{"formula": "HgMgSi2P4", "sg": "I-4", "xc": "DFT (r2SCAN)", "fixed-lattice dE_CBM/dT at room temperature [meV/K]": -0.21, "CBM ZPR (fixed lattice) [meV]": -42, "phonon-induced CBM shift at room temperature in a fixed cell [meV]": -85}
{"formula": "PtGeSe", "sg": "Pca21", "xc": "DFT (r2SCAN)", "valence band edge slope dE_v/dT at room temperature with fixed lattice parameters [meV/K]": 0.16, "zero-point shift ΔE_VBM without lattice expansion [meV]": 25, "electron–phonon renormalisation of the valence band maximum at room temperature with fixed lattice parameters [meV]": 58}
{"formula": "Al5P3Se3", "sg": "Pmm2", "xc": "DFT (r2SCAN)", "fixed-lattice dE_CBM/dT at room temperature [meV/K]": -0.15, "CBM ZPR (fixed lattice) [meV]": -48, "phonon-induced CBM shift at room temperature in a fixed cell [meV]": -75}
{"formula": "Zr3GeO8", "sg": "I-42m", "xc": "DFT (r2SCAN)", "valence band edge slope dE_v/dT at room temperature with fixed lattice parameters [meV/K]": 0.38, "zero-point shift ΔE_VBM without lattice expansion [meV]": 266, "electron–phonon renormalisation of the valence band maximum at room temperature with fixed lattice parameters [meV]": 325}
{"formula": "alpha-ZnP2", "sg": "P43212", "xc": "DFT (r2SCAN)", "valence band edge slope dE_v/dT at room temperature with fixed lattice parameters [meV/K]": 0.18, "zero-point shift ΔE_VBM without lattice expansion [meV]": 33, "electron–phonon renormalisation of the valence band maximum at room temperature with fixed lattice parameters [meV]": 67}
{"formula": "ZnMg3O4", "sg": "Cm", "xc": "DFT (r2SCAN)", "fixed-lattice dE_CBM/dT at room temperature [meV/K]": -0.24, "CBM ZPR (fixed lattice) [meV]": -146, "phonon-induced CBM shift at room temperature in a fixed cell [meV]": -186}
{"formula": "AlGaAg2O4", "sg": "P-3m1", "xc": "DFT (r2SCAN)", "valence band edge slope dE_v/dT at room temperature with fixed lattice parameters [meV/K]": 0.03, "zero-point shift ΔE_VBM without lattice expansion [meV]": 125, "electron–phonon renormalisation of the valence band maximum at room temperature with fixed lattice parameters [meV]": 124}
{"formula": "CoAs2", "sg": "P21/c", "xc": "DFT (r2SCAN)", "remark": "By 300 K the gap moves by over half of itself, which is too much for a theory of second order", "fixed-lattice dE_CBM/dT at room temperature [meV/K]": -0.10, "CBM ZPR (fixed lattice) [meV]": -21, "phonon-induced CBM shift at room temperature in a fixed cell [meV]": -40}
{"formula": "Sr2ZrO4", "sg": "Pbam", "xc": "DFT (r2SCAN)", "valence band edge slope dE_v/dT at room temperature with fixed lattice parameters [meV/K]": 0.41, "zero-point shift ΔE_VBM without lattice expansion [meV]": 288, "electron–phonon renormalisation of the valence band maximum at room temperature with fixed lattice parameters [meV]": 349}
{"formula": "CdErCsTe3", "sg": "Cmcm", "xc": "DFT (r2SCAN)", "fixed-lattice dE_CBM/dT at room temperature [meV/K]": -0.19, "CBM ZPR (fixed lattice) [meV]": -37, "phonon-induced CBM shift at room temperature in a fixed cell [meV]": -81}
{"formula": "ZnBaO2", "sg": "P3121", "xc": "DFT (r2SCAN)", "fixed-lattice dE_CBM/dT at room temperature [meV/K]": -0.37, "CBM ZPR (fixed lattice) [meV]": -134, "phonon-induced CBM shift at room temperature in a fixed cell [meV]": -203}
{"formula": "Cd4TeSe3", "sg": "P-43m", "xc": "DFT (r2SCAN)", "fixed-lattice dE_CBM/dT at room temperature [meV/K]": -0.11, "CBM ZPR (fixed lattice) [meV]": -17, "phonon-induced CBM shift at room temperature in a fixed cell [meV]": -43}